Mo2Cu (P-3m1) by PBEsol → average DOS within approximately ±0.4 eV of the Fermi level 0.932 states/eV per atom
TiPtNi2Si8 (Cmmm) by PBE → average DOS within approximately ±0.4 eV of the Fermi level 0.415 states/eV per atom
HfNb2TiO8 (Cmm2) by LAK (remark: doubtful: the average over energy may be far from the value at the Fermi level itself, and can even change the other way) → average DOS within approximately ±0.4 eV of the Fermi level 0.352 states/eV per atom
Nb4CN3 (Cm) by PBE+rVV10L → average DOS within approximately ±0.4 eV of the Fermi level 0.340 states/eV per atom
SnWO5 (Pmma), -2.4% biaxial strain in the (001) plane by rev-vdW-DF2 → average DOS within approximately ±0.4 eV of the Fermi level 0.137 states/eV per atom, average in-plane stress (tensile positive) -4.854 GPa
TiRu3O8 (Immm) by revPBE → average DOS within approximately ±0.4 eV of the Fermi level 0.659 states/eV per atom
Ti4TaW3C4 (Cm) by r2SCAN → average DOS within approximately ±0.4 eV of the Fermi level 0.602 states/eV per atom
Ti2ZrN3 (P-3m1), on the lattice of Hf2ZrN3 by LDA → average DOS within approximately ±0.4 eV of the Fermi level 0.447 states/eV per atom
scandium monoselenide (P-3m1), -1% biaxial strain parallel to (0001) by LDA → average DOS within approximately ±0.4 eV of the Fermi level 0.466 states/eV per atom
TaMo2ReS8 (Pmm2) by r2SCAN+D3(BJ) → average DOS within approximately ±0.4 eV of the Fermi level 0.363 states/eV per atom
MgFeO2 (Pmmm), +1% biaxial strain parallel to (001) by PBEsol (remark: doubtful) → average DOS within approximately ±0.4 eV of the Fermi level 0.700 states/eV per atom
WS3 (P6/mmm) by rSCAN → average DOS within approximately ±0.4 eV of the Fermi level 0.513 states/eV per atom